Q: What does r2SCAN on HSE06 geometries give for the Li-Li pair (LiGa–LiGa) in beta-Ga₂O₃ (C2/m) (charge -1, spin 1/2, on the Ga site with 4 O at a mean 1.84 Å and the Ga site with 4 O at a mean 1.84 Å, about C2 symmetry, nucleus: Ga with 4 O at 1.83 to 1.86 Å, 1.84 Å from the atom with the most spin, mean of 2 alike) (remark: the isotropic part lacks core polarization; in a test radical the isotropic part was over 25% off the all-electron value)?
A: The isotropic ⁶⁹Ga hyperfine coupling a is -70.9 MHz and the axial ⁶⁹Ga hyperfine coupling b (A∥ = a + 2b) is 1.41 MHz.

Task: estimate the DD-PBE0 on HSE06 geometries result for the Sc-N pair (Sc(Ga)–Nᵢ) in GaN (charge +1, spin 1, about Cs symmetry, nucleus: Ga with 4 N at 1.92 to 1.96 Å, 4.51 Å from the atom with the most spin, mean of 2 alike) (remark: the isotropic part lacks core polarization).
Answer: isotropic ⁶⁹Ga hyperfine coupling a 6.60 MHz and axial ⁶⁹Ga hyperfine coupling b (A∥ = a + 2b) 0.98 MHz